Computed values

Formula  Symmetry  System  Method  Remark  Result
Nb(NMe2)5 adsorbed on α-cristobalite SiO2(101) with 4.9 single silanols per nm²  -  coverage 0.61 per nm², intact  r²SCAN+rVV10  -  surface distortion energy 0.15 eV; distortion energy of the adsorbate, E_dist,ads 0.18 eV; interaction energy of the deformed adsorbate and surface -1.26 eV; ΔEc,nl on adsorption (nonlocal dispersion term) -0.53 eV
free-standing (100) film of 4 cation layers cut from body-centred tetragonal (P42/mnm) ZnO  -  indexed on a 5.5 × 5.5 × 3.3 Å cell, bare  r²SCAN+rVV10  not checked against measurements; the k-mesh can miss a band edge  mean ionization potential (IP) of the top and bottom surfaces 5.80 eV; electron affinity averaged over both surfaces 4.44 eV; calculated E_gap (counting any surface states) 1.37 eV
Si0.5Ge0.5(100)-2×1 with 1 ML of H (one on every dimer atom)  -  Mo atom (in Cl2HMoO; bonded to O, H and 2 Cl, and to Ge of the surface) of reacted MoO2Cl2 (split into Cl2HMoO (with H from the slab, on Ge) and O (on Si)), coverage 0.82 per nm²  PBEsol ΔSCF on r²SCAN+rVV10 geometries  its lab check passed, but had no case like this; one random arrangement of the alloy; its calibration, in a metal, may not carry over; other products may be lower; less sure, as electrons probably drifted into a level that the hole pulls down; less sure for a transition metal in a compound  Mo 3d5/2 binding energy (referenced to the vacuum level of the adsorbate-free surface, calibrated to one measured line) 234.79 eV
fourth transition state in the aqueous cleavage of the Si-N bond of SiF3-NHSiH3 (a cluster model of silicon nitride) by F⁻ with NH4⁺  -  3 further explicit waters, etchant at 1 mol/L, its parts already together, associative path; at this point: 2 H transfers  B3LYP-D4/C-PCM  -  interatomic distance r(Si-N) for the bond to the departing group 1.983 Å; unsigned wavenumber of the imaginary mode 988 cm-1
β-Si3N4(0001) with 6.0 NH2 and 6.0 NH per nm²  -  etch step (*N)2(*NH)SiF + H2O(g) → (*N)2SiF(OH)···*NH2 (H2O adding across the Si-N back bond (to *NH)), 1.50 nm² cell  ωB97M-V//r²SCAN+rVV10 with a CCSD(T) cluster correction  not checked against measurements  E_ads before reaction (negative = bound) -0.41 eV; energy of the product relative to the separated reactants 0.68 eV
gas-phase dissociation AlMe3(py)⁺ → AlMe2(py)⁺ + CH3  -  py: pyridine  ωB97M-V//ωB97X-D3(BJ)  not checked against measurements  dissociation energy at 0 K 0.47 eV
K atom added to borophosphosilicate glass (3 B : 2 P : 14 Si)  -  charge +1, mean over cells  PBEsol on r²SCAN geometries  not checked against measurements; the glass is a bond-switching model  overall barrier to travel 10 Å from the most stable position 1.87 eV
single Ru atom adsorbed on clean AlN(10-10)  -  -  r²SCAN+rVV10  this method missed its lab check on metal adatoms; functionals disagree on its spin  adatom adsorption energy, E_ads = E(slab+atom) − E(slab) − E(atom) -3.031 eV
HCl adsorbed on bare CoSi2(111), ending in a Si-Co-Si trilayer  -  coverage 0.91 per nm², intact  r²SCAN+rVV10  not checked against measurements  adsorption energy, negative when adsorption is favourable -0.21 eV
HfZrO4  Pc  Al on Hf's site, polar orthorhombic phase, Hf and Zr in alternate (001) planes, charge 0, spin 1/2, about C1 symmetry, nucleus: O with 2 Hf at 2.01 to 2.23 Å and 1 Zr at 2.17 Å, 2.67 Å from the atom with the most spin  HSE06  a lower, rearranged state exists  principal component of A(¹⁷O) with the smallest absolute value -1.40 MHz; ¹⁷O A-tensor eigenvalue of intermediate magnitude -1.61 MHz; largest-magnitude principal value of the ¹⁷O hyperfine tensor -30.6 MHz; core-polarization contribution to the ¹⁷O isotropic hyperfine coupling constant 8.09 MHz
Al substituting for Si at the (110) twin boundary in MnP-type NiSi  -  one solute atom per 0.68 nm²  PBEsol  not checked against measurements; the fracture surfaces are metastable  free-surface minus interface segregation energy per solute atom (Rice-Wang, negative = embrittling), with the most stable site on either fracture surface 0.25 eV
h-BN  P63/mmc, no. 194  Pt_B  r²SCAN+rVV10  the spin is unsure  no. of unpaired electrons for defect charge +1 0.0; no. of unpaired electrons for defect charge 0 1; no. of unpaired electrons for defect charge -1 2; no. of unpaired electrons for defect charge -2 1; no. of unpaired electrons for defect charge -3 0.0; μ_Pt in the PAW sphere at defect charge state q = 0 0.42 μB
free pair of neutral cesium and osmium atoms  -  lowest electronic state found, relative to the separate atoms  scalar-relativistic r²SCAN  not checked against measurements  interatomic potential at 0.9 Å 520.0 eV; interatomic potential at 1 Å 329.2 eV; interatomic potential at 1.1 Å 210.1 eV
2nd TS of Ga-N scission in GaN wet etching (etchant H3PO4, water solvent, cluster model Ga(OH)2(H2O)-NH2)  -  3 further explicit waters, etchant at 1 mol/L, a path on which the metal first binds the new group; at this point: Ga-N breaks  ωB97M-V/SMD//B3LYP-D4  -  Wiberg bond index of the Ga–N bond to the leaving group 0.11; IAO partial charge of the central Ga 1.35 e; q_IAO(leaving N) -0.84 e
decomposition of adsorbed Ti(CH3) to adsorbed Ti(CH2) and adsorbed H on silicon-terminated TiSi(210) (indexed with b < c < a)  -  -  optB88-vdW//rev-vdW-DF2  this method puts whole depositions too far uphill  reaction energy for separately adsorbed reactants and products 0.41 eV
antipolar orthorhombic (Pbca) Hf0.5Zr0.5O2 with Y on 3.12% of the cation sites, Ga on 3.12% of the cation sites and compensating vacancies on 1.56% of the O sites  -  stress-free, one quasi-random Hf15Zr15YGaO63 cell  r²SCAN+rVV10  -  average Bader charge of Y 2.25 e; average Bader charge of Hf 2.73 e; average Bader charge of Zr 2.68 e; average Bader charge of Ga 2.00 e; average Bader charge of O -1.36 e
gaseous CoI(CO)3  -  name: tricarbonyliodocobalt  B2GP-PLYP-D3(BJ)//ωB97X-D3(BJ)  not checked against measurements; a ground state's spin is unsure; spin-contaminated  adiabatic EA 1.92 eV
amorphous mixed oxide of indium, gallium and zinc in the atomic proportions 1:1:4  -  O atom (bonded to 2 In and 2 Zn; 3.08 Å from the defect) at interstitial H (charge -1; as H on metal; nearest metals Zn at 1.6 Å, Zn at 2.0 Å, Zn at 2.5 Å, Zn at 2.7 Å and Zn at 3.1 Å)  r2SCAN  not checked against measurements; a learned potential made the glass; usually not the lowest form at this charge; without the cell's charged background, about 0.2 eV higher per unit of positive charge; with the core hole its sign may differ  O 1s BE shift (initial state only) vs. mean O BE of the defect-free film 0.07 eV; initial-state chemical shift of the O 1s XPS binding energy from the same atom's defect-free value -0.03 eV
CH3CHOH_ads on rhodium (111)  -  -  RPBE//rev-vdW-DF2  the same calculation in rev-vdW-DF2 missed its lab check  energy of formation from CH4(g), H2O(g) and H2(g) 2.47 eV
rhombohedral Bi2Te3  -  F_Te, on the 3a site with 6 Bi neighbours at a mean 3.27 Å  r²SCAN+rVV10 with HSE06 band edges  spin-orbit coupling matters here, and is left out; this method missed its lab check  (+/-) charge transition level above the VBM 0.69 eV; (+/-) charge transition level below the CBM 0.16 eV
reaction 13 Al(CH3CH(CH2)CH3)3(g) + 9/2 [Cu(Me-amd)]2(g) → Cu9Al4(s) + 9 Al(CH3CH(CH2)CH3)2(Me-amd)(g) + 21 CH3C(CH2)CH3(g) + 21/2 H2(g)  -  Me-amd: N,N'-dimethylacetamidinate  ωB97M-V with measured sublimation enthalpies and rev-vdW-DF2's formation energy of the solid  this method missed its lab check  ΔH(298 K) of reaction -6.81 eV
P21/c monoclinic phase of Hf0.5Zr0.5O2 with Ga dopants at 12.5% of cation sites and charge-neutralizing O vacancies at 3.12% of sites  -  clamped to the polar phase's (111) plane at +2% biaxial strain, in its own lowest orientation, one quasi-random Hf14Zr14Ga4O62 cell  r²SCAN+rVV10  -  mass density 7.859 g cm⁻³; effective polar-mode frequency 331 cm-1
gas-phase ion-pair formation e⁻ + TaCl(OEt) → Ta(OEt)⁺ + Cl⁻ + e⁻  -  -  PBE0-D3(BJ)//ωB97X-D3(BJ)  not checked against measurements; a ground state's spin is unsure  thermochemical threshold Eth(0 K) 8.14 eV
a-SiC:H with 42 at.% H (modeled as Si40C44H60)  -  reaction Si-CH3 + NH3 → Si-NH2 + CH4 of one molecule with one Si-CH3 bond, at one 1.89 Å bond picked as typical, with the attacked Si bonded to 4 C, and the leaving C to 3 H and 1 Si at angles of 111°, 111° and 112° to the bond, before the molecule comes  r²SCAN+rVV10  the glass is a bond-switching model  attacked-Si Bader charge 2.72 e; atoms-in-molecules (AIM) net charge of the leaving carbon -0.70 e
free pair of neutral fluorine and magnesium atoms  -  lowest electronic state found, spin-unrestricted  scalar-relativistic r²SCAN  -  ⟨S²⟩(R = 0.4 Å) 3.75; ⟨S²⟩(R = 0.45 Å) 0.78; ⟨S²⟩(R = 0.5 Å) 0.78; ⟨S²⟩(R = 0.6 Å) 0.77; ⟨S²⟩(R = 0.7 Å) 0.77; ⟨S²⟩(R = 0.8 Å) 0.76
methyl-terminated OSG (SiCOH) with Me/Si ≈ 0.67 (Si27C18O45H54 cell)  -  one HF molecule, at one cell's lowest site, centred 2.37 Å from the nearest atom of the undisturbed glass, closest contact H to O 1.61 Å, at rest  r²SCAN+rVV10  the glass is a bond-switching model  highest harmonic frequency from the guest-only partial Hessian 3360 cm-1; 2nd highest harmonic normal-mode frequency of the gas species with the glass network fixed 870 cm-1; 3rd highest harmonic vibrational wavenumber of the guest in the rigid glass 720 cm-1; guest harm. vib. freq. (4th highest, glass fixed) 200 cm-1; guest harm. vib. freq. (5th highest, glass fixed) 100 cm-1; guest harm. vib. freq. (6th highest, glass fixed) 40 cm-1
Sn adatom on free-standing 1H-MoS2 monolayer with a MoS_3 vacancy cut from the upper face, one Mo removed with three of its S neighbours  -  -  HSE06+rVV10 on r²SCAN+rVV10 geometries  the same calculation in r2SCAN+rVV10 missed its lab check  depth of the deepest binding site below the free-atom energy (positive if bound) 3.42 eV; penetration transition-state energy vs. free atom -2.95 eV; lowest-energy-site energy with respect to an adatom on the pristine monolayer -2.27 eV; saddle-point energy for permeation through the sheet, relative to an adatom on the pristine sheet -1.79 eV
gas-phase ligand exchange Pt(MeCp)(CH3)3 + Zn(C2H5)2 → Pt(C2H5)(MeCp)(CH3)2 + Zn(C2H5)(CH3)  -  -  PBE0-D3(BJ)//ωB97X-D3(BJ)  not checked against measurements; a far lower saddle may exist  enthalpy of the singlet transition state relative to the separated reactants at 298 K 159.6 kJ/mol
corundum-type Ga2O3  -  H_i, charge +1, no free-carrier scattering, 1e20 defects/cm³  HSE06 (partly with r²SCAN force constants) + T-matrix and Boltzmann transport  the same calculation in r2SCAN missed its lab check on dopants that give free carriers; the defect's scattering is probably a little low  in-plane (⊥ c) lattice thermal conductivity at 300 K 13.4 W/m-K; lattice thermal conductivity along the c axis at 300 K 14.7 W/m-K
electron-attachment-induced cleavage of vapor-phase MoH2Cl4 into neutral MoH2Cl3 and the atomic chlorine anion  -  -  r²SCAN-D4//ωB97X-D3(BJ)  not checked against measurements; the neutral has a lower form  thermochemical threshold Eth(0 K) -1.42 eV
[Co(CH3O3S)(H2O)5]⁺ in aqueous solution  -  octahedral, quartet, ligand bound by 1 sulfuryl O; ligand, in any protonation state: methanesulfonate  ωB97M-V/SMD//B3LYP-D4 with 12 explicit outer waters  -  total IAO charge on the outer water molecules 0.36 e
a-SiCN:H (39 at.% H, Si36N22C28H54)  -  reaction Si-CH3 + NH3 → Si-NH2 + CH4 of one molecule with one Si-CH3 bond, at one 1.85 Å bond picked for a low product, with the attacked Si bonded to 2 N and 2 C, and the leaving C to 3 H and 1 Si at angles of 108°, 110° and 114° to the bond  PBE0-D3(BJ) on r²SCAN+rVV10 geometries  not checked against measurements; the glass is a bond-switching model  energy of the pre-reaction complex relative to the gas-phase molecule and the bare glass -0.32 eV